Simulation summary

formula & system & method & remark & result \\
\hline
amorphous In-Ga-Zn-O (In:Ga:Zn = 1:4:1) & Ga atom (bonded to 4 O and 1 H; to 5 O without the defect; 1.79 Å from the defect) at an O vacancy holding two H (charge 0; as two H on metals; the missing O was bonded to 3 Ga and 1 Zn; nearest metals Ga at 1.7 Å, Ga at 2.0 Å, Ga at 2.4 Å, Zn at 2.7 Å and Ga at 3.5 Å) & LAK on r2SCAN geometries & such values missed their lab check; a learned potential made the glass & ⁷¹Ga C_Q 12.8 MHz \\
pristine (10$\bar{1}$0) facet of β-phase Si$_{3}$N$_{4}$ & surface N atom (bonded to 4 Si; 1.9 Å below the adsorbate-free surface's top heavy atom; one of 3 alike) beside intact adsorbed SiMe3(NMe2), surface coverage 0.76 nm⁻² & r2SCAN on r2SCAN+rVV10 geometries & a bond of the surface opens & initial-state Bader charge of N (no core hole) -2.29 e; Bader atomic charge q(N) in the core-hole final state, hole charge counted -1.75 e; spread of the N 1s initial-state shifts across like atoms (highest minus lowest) 0.08 eV \\
S replacing O near the interface of amorphous HfO$_{2}$ on a single MoS$_{2}$ layer & within a-HfO$_{2}$, 1.4 Å beyond interface 2, first shell of 3 Hf & HSE06+D3(BJ) & one site in one model; includes a wider rearrangement of the stack; this method missed its lab check & thermodynamic charge transition level ε(+2/0) relative to the valence band maximum of monolayer MoS$_{2}$ 1.74 eV; (+2/0) charge transition level relative to the monolayer MoS$_{2}$ CBM, measured downward 0.38 eV; thermodynamic transition level ε(+2/0) relative to the valence band maximum of amorphous HfO$_{2}$ 2.64 eV; depth of the (+2/0) defect level below the conduction band edge of amorphous HfO$_{2}$ 2.91 eV \\
Pd adatom on single-layer 1T-HfS$_{2}$ & - & rev-vdW-DF2 & the same calculation in r2SCAN+rVV10 missed its lab check on metal adatoms & adatom binding energy relative to the free atom (negative = bound) -3.402 eV \\
polar Pca2₁ phase of Hf$_{0.75}$Zr$_{0.25}$O$_{2}$ with 6.25 cat.% Ge & 0 GPa, Hf$_{23}$Zr$_{7}$Ge$_{2}$O$_{64}$ quasirandom supercell, single configuration & DFT (r2SCAN) & not checked against measurements & unit-cell edge length a 5.295 angstrom; lattice parameter b 5.018 angstrom; lattice parameter c 5.055 angstrom \\
a-GaZnO (Ga:Zn = 2:1) & Ga atom (bonded to 4 O at 1.81 to 1.90 Å), pristine structure from quench run 7 & LAK on r2SCAN geometries & such values missed their lab check; a learned potential made the glass & ⁷¹Ga C_Q 15.9 MHz \\
clean Cu(111) & reaction W(CO)5* → W(CO)4* + CO* (further dissociation; following W(CO)6 → W(CO)5* + CO*; the grafted W is bonded to four Cu of the surface), A = 0.88 nm² per surface cell & r2SCAN+rVV10 & - & TS bond length of the W–C bond that is cleaved 3.19 angstrom; lower-bound estimate of the transition structure's imaginary frequency 34 cm⁻¹ \\
α-Ga$_{2}$O$_{3}$ (R-3c) containing 1.3×10²¹ cm⁻³ substitutional F on O sites (2.08% site fraction) & periodically repeated neutral dopants, lattice constants fixed at the undoped r2SCAN values, no SOC & LAK on r2SCAN geometries & the same calculation in HSE06 missed its lab check & m$_{opt}$,∥c (undoped host, RBA, matched electron concentration) 0.455 m_0; in-plane (⊥ c) electron optical mass for the rigid-band host at equal carrier concentration 0.430 m_0 \\
hydrogen-terminated Ge(001)-2×1 surface & reaction Si3H8(g) + H* → Si2H5* + SiH4(g) (exchange with a surface group; the molecule's Si atom gives one of its own H atoms to the leaving group, and takes the surface's) at a surface Sn atom next to Ge, A = 2.56 nm² per surface cell & r2SCAN+rVV10 & - & lower-bound estimate of the transition structure's imaginary frequency 112 cm⁻¹ \\
bare Ni(111) & ordered monolayer of the thiol C11H25NS (R-SH → RS* + ½ H2, R = 11-aminoundecyl), 4.81 molecules per nm², 1 per cell & optB88-vdW on rev-vdW-DF2 geometries & not checked against measurements; noisy by about 0.05 eV & substrate workfunction (WF) before SAM deposition 5.39 eV \\
amorphous Ga-Zn oxide (Ga:Zn = 5:1) & O atom (bonded to 4 Ga; 3.65 Å from the defect) at interstitial H (charge +1; as a hydroxyl; nearest metals Ga at 2.3 Å, Ga at 2.8 Å, Ga at 2.9 Å, Zn at 2.9 Å and Ga at 3.1 Å) & HSE06 on r2SCAN geometries & such values missed their lab check; a learned potential made the glass & C_Q (e²qQ/h) of ¹⁷O 3.42 MHz \\
prereaction complex for the ligand exchange CuI(g) + BCl$_{3}$(g) → CuCl(g) + BCl$_{2}$I(g) & singlet state & r2SCAN-D4//ωB97X-D3(BJ) & not checked against measurements & 298 K enthalpy referenced to the isolated reactants -83.7 kJ/mol \\